Computed values

formula, symmetry, case, theory, remark, result
CoNiCu3, "Imm2, no. 44", -, r2SCAN+rVV10, -, magnetic moment 0.5 μB/atom
K2SnHfSe4, "P2/m, no. 10", ordered P2/m structure with 46% unlike-atom pairs, PET-OMat-S (machine-learned potential), -, volume 29 Å³/atom
CBr2Se4, Pna21, -, rVV10, -, lowest optical phonon at the zone centre (negative if imaginary) 16.35 cm⁻¹
SrPd3Cu2, P6/mmm, -, GGA-PBEsol, -, volume 17 Å³/atom
W2MoSe6, P-6m2, -, r2SCAN+D3(BJ), doubtful, electron effective mass 0.60 m_e
Zn2VSe4, "I-4, no. 82", under biaxial strain of +1.2% in the (001) plane, HSE, -, magnetic moment 0.1 μB/atom
B2 baria, -, -, PET-OMat-S (machine-learned potential), -, volume 19 Å³/atom
Li14Mn2O9, "P-3, no. 147", "under biaxial strain of +3% in the (0001) plane, other dimensions fixed", r²SCAN, -, magnetic moment 0.4 μB/atom
H8NC3Cl, "P21/c, no. 14", -, r2SCAN+D3(BJ)-ATM, -, hole mass (harmonic mean over directions) 3.012 m_e
C12H14N4O2, "P21/c, no. 14", external pressure of 1.5 GPa, r2SCAN+D3(BJ), -, computed band gap 3.3 eV
ScAgZn4, P63mc, -, HISS, -, computed band gap 0.0 eV
half-Heusler ScNiSb, -, -, AM05+U, -, longitudinal speed of sound in a polycrystal 5.453 km/s; transverse speed of sound in a polycrystal 3.164 km/s; elastic Debye temperature 400.2 K
cubic Mn2FeGa, -, -, r²SCAN, doubtful, formation energy 0.0 eV/atom
Mo3Au5, Pmm2, on the lattice of Mo3Pd5, HSE, -, density of states within about 0.2 eV of the Fermi level 0.340 states/eV per atom
2H-copper aluminum dioxide, -, under biaxial strain of +1% in the (10-10) plane, GGA-PBEsol, -, electron effective mass 0.64 m_e
Ta3Co7FeAl, "P3m1, no. 156", -, DFT-LDA, -, computed band gap 0.0 eV